DFT results

Cu2MnSbS4 (space group I-42m) by PBEsol => stiffness matrix element C13 62.15 GPa, stiffness matrix element C33 84.49 GPa, stiffness matrix element C44 8.34 GPa, maximum site-projected spin moment 3.566 μ_B, Poisson's ratio (Hill) 0.452, polycrystalline P-wave velocity 4.272 km s⁻¹
SnSc4Se7 (space group P-3m1) by rVV10 => stiffness matrix element C13 18.09 GPa, stiffness matrix element C33 52.46 GPa, stiffness matrix element C44 11.44 GPa, Poisson's ratio (Hill) 0.281
GaMoO4F (space group P4/nmm) by PBEsol => stiffness matrix element C13 56.35 GPa, stiffness matrix element C33 128.1 GPa, stiffness matrix element C44 35.67 GPa, Poisson's ratio (Hill) 0.299, polycrystalline P-wave velocity 6.024 km s⁻¹, transverse sound velocity v_t of the polycrystalline aggregate 3.227 km s⁻¹
SnHfO3 (space group R3m) by PBEsol => stiffness matrix element C13 84.30 GPa, stiffness matrix element C33 162.5 GPa, stiffness matrix element C44 52.04 GPa, Poisson's ratio (Hill) 0.312, polycrystalline P-wave velocity 5.084 km s⁻¹, transverse sound velocity v_t of the polycrystalline aggregate 2.656 km s⁻¹
ScAgAu (space group I4mm) by PBEsol => stiffness matrix element C13 86.23 GPa, stiffness matrix element C33 219.8 GPa, stiffness matrix element C44 59.51 GPa, Poisson's ratio (Hill) 0.324
LaAuZn2 (space group R3m) by PBEsol => stiffness matrix element C13 61.63 GPa, stiffness matrix element C33 83.01 GPa, stiffness matrix element C44 17.75 GPa, free-carrier plasma energy averaged over all directions 4.494 eV, basal-plane Drude plasma energy ħω_p 5.128 eV, ħω_p,c 2.828 eV
LaAg2GaS4 (space group I-4) by HSE12s => stiffness matrix element C13 48.62 GPa, stiffness matrix element C33 71.60 GPa, stiffness matrix element C44 10.32 GPa, Poisson's ratio (Hill) 0.410, polycrystalline P-wave velocity 3.798 km s⁻¹, transverse sound velocity v_t of the polycrystalline aggregate 1.480 km s⁻¹
NbGaN2 (space group P3m1) by PBEsol => stiffness matrix element C13 130.7 GPa, stiffness matrix element C33 378.5 GPa, stiffness matrix element C44 39.06 GPa, free-carrier plasma energy averaged over all directions 3.668 eV, basal-plane Drude plasma energy ħω_p 3.577 eV, ħω_p,c 3.844 eV